- Sn3Pt2MgSr2 (space group Cm), (010) surface plane, thickness t = 4.4 Å: HSE E_vac − E_F 3.4 eV
- AgCaBa4 (space group P4/mmm), (110) surface plane, thickness t = 8.7 Å: r2SCAN+SOC E_vac − E_F 2.3 eV